At the rVV10 level, orthorhombic Ga3AlP3N (Pmm2, No. 25) (remark: doubtful: it includes the strain energy of another functional's geometry) shows an E_mix (ref. Ga3AlN4 and Ga3AlP4, both Pmm2) of 99.47 meV/atom.
According to mBEEF, Ga3AlPN3 (Pm) (remark: doubtful: it includes the strain energy of another functional's geometry) has an E_mix (ref. Ga3AlN4 and Ga3AlP4, both Pmm2) of 178.5 meV/atom.
At the DFT-r2SCAN level, orthorhombic ordered Ga1.5Al0.5PN (Pmm2, No. 25) shows an E_mix (ref. Ga3AlN4 and Ga3AlP4, both Pmm2) of 267.8 meV/atom.